First-principles data

CaGa2O4 in R-3m / HSE / theoretical E_gap 3.3 eV
ZrTe2Se in P21/m / r2SCAN+D4 / shear elastic modulus 16 GPa / modulus of elasticity 41 GPa
LiAg3In4Te8 in P-4, no. 81 / r²SCAN / shear elastic modulus 13 GPa / modulus of elasticity 36 GPa
ScIr(BO3)2 in R-3, no. 148 / HSE / theoretical min. direct gap 3.75 eV
Tc3N in P-3m1, no. 164 / r²SCAN / magnetic moment per atom 0.0 μB/atom
Li2EuHfF8 in I-4, no. 82 / r²SCAN / ΔHf -3.8 eV per atom
V6IrSi in P-4m2, no. 115, (212)-oriented surface / r²SCAN / surface energy γ 3.0 J m⁻²
BaBi2O6 in P-31m / r²SCAN / ρ_calc 6.88 g/cm3 / E_coh 4.12 eV per atom
NaCaBiTi3O3F12 in Cc, no. 9 / r2SCANh / theoretical E_gap 5.0 eV
CaZn2Al2Ge2 in P-3m1, no. 164 / GGA-PBEsol / ρph(300 K) along the most conductive axis 15.72 micro-ohm cm / electrical resistivity anisotropy ratio (max/min) 60.50 / phonon contribution to the electrical resistivity at 77 K (Ziman formula) 4.18 micro-ohm cm / temperature coefficient of the phonon-limited resistivity at room temperature 0.358 % per K / Drude transport lifetime τtr at room temperature 20.8 fs / DFT-PBEsol intraband plasma frequency 3.17 eV
La2HfTiO4N2 in Pc, no. 7 / TASK / theoretical difference between the minimum direct gap and the fundamental gap with the TASK functional 0.10 eV
Li3Sr2NbP4 in P-3m1, no. 164 / r²SCAN / ΔHf -1.0 eV per atom
Rh3Sn2Bi in P-62m, no. 189 / r²SCAN / K0 141 GPa
Mg2HfTiN4 in R-3m, no. 166 / GGA-PBEsol / ρ_calc 6.60 g/cm3 / E_hull (compound itself excluded from the hull) 32 meV per atom
SrPt2Si in R-3m, no. 166 / r2SCAN with the coupling to phonons / electronic specific heat coefficient γ calculated with r2SCAN 6.61 mJ/(mol K²)
Ti4O5 in I4/m / r2SCAN+U with independent particles and r2SCAN+U's gap / high-frequency dielectric constant ε∞ in the independent-particle approximation 12.19 / abs. coeff. (589 nm) 36.85 per μm / photovoltaic efficiency limit for an absorber thickness of 30 nm 9.7 %
ScZr4N4 in I4/m, no. 87, (001)-oriented surface / r²SCAN / surface energy γ 1.5 J m⁻²
Ag4SO4 in I-42m, no. 121 / r²SCAN / V/N 15 Å³/atom
Pb4La4Ti7O24 in Cmce / r2SCANh (remark: without LO-TO splitting) / ω_max(Γ) 907 cm^-1
YZr2B6 in P6/mmm / r²SCAN / ΔHf -0.9 eV per atom
In2GaAsSe3 in P3m1 / r2SCAN with independent particles and HSE06's gap, at long wavelengths / zero-frequency birefringence at the independent-particle level 0.165 / independent-particle refractive index in the long-wavelength limit 2.95
FeCoB in Fmmm, (111) surface / r²SCAN / surface energy γ 2.7 J m⁻²
LaAg4Cd7 in I4_1/a, no. 88 / r²SCAN / frequency of the lowest-lying optical mode 28 cm^-1 / frequency of the highest optical mode at q = 0 neglecting LO–TO splitting 164 cm^-1 / vibrational frequency of lanthanum moving in phase with its own copies 69 cm^-1
tungstenite (tungsten disulfide) in P6_3/mmc, no. 194 / r2SCAN+rVV10, quasi-harmonic to first order / mean linear thermal expansion coefficient at room temperature from r2SCAN 6.2 ×10⁻⁶ K⁻¹ / average linear thermal expansion coefficient from 300 to 1000 K calculated with r2SCAN 6.7 ×10⁻⁶ K⁻¹ / Grüneisen γ (300 K, r²SCAN) 0.33 / isochoric temperature derivative of pressure at room temperature from r2SCAN 0.63 MPa/K / r2SCAN a-axis CTE at room temperature 5.5 ×10⁻⁶ K⁻¹ / αb (300 K, r2SCAN) 5.5 ×10⁻⁶ K⁻¹
CaNd3Sc4Te8 in P-3m1, no. 164, (20-21)-oriented surface / r²SCAN / surface energy γ 0.8 J m⁻²
Be2GeSiN4 in I-4, no. 82 / r2SCAN+rVV10 / V/N 9 Å³/atom
Mn2PtO6 in Pnnm, no. 58 / r2SCAN+U / ρ_calc 7.58 g/cm3 / E_hull (compound itself excluded from the hull) 6 meV per atom
Zr2Al5Si in P2_1/m, no. 11, (001)-oriented surface / r²SCAN / surface energy γ 1.6 J m⁻²
Hf3GeO8 in I-42m, no. 121 / r²SCAN / shear elastic modulus 54 GPa / modulus of elasticity 149 GPa
KLiO2 in P63/mmc, (10-12) surface / r²SCAN / surface energy γ 0.3 J m⁻²
Li2NiO3 in C2/m, no. 12, temperature: 300 / r2SCAN+U / r²SCAN+U Boltzmann transport lattice thermal conductivity κ_lat along [001] at room temperature 8.16 W/(m K) / enhancement of lattice thermal conductivity by isotopic purification at room temperature (r2SCAN+U) 2.1 %
PbZnO2 in Cmcm / HSE / ΔHf -1.2 eV per atom